Calculated properties

a bilayer of H-MoSeTe (Se-Mo-Te from the bottom) in AbA CaC stacking, sites lettered from the bottom, anions in capitals | optB86b-vdW (remark: not checked against measurements; sensitive to the choice of valence shells) | total energy relative to the AbA BcB configuration 8.85 meV per unit cell | perpendicular distance between facing atomic planes of neighbouring layers 3.322 Å